Simulation summary

Formula & Symmetry & Case & Theory & Work function φ [eV] \\
\hline
V4MoMn5 & P4/mmm & (110) surface, 8.1 Å film & HSE06 & 4.87 \\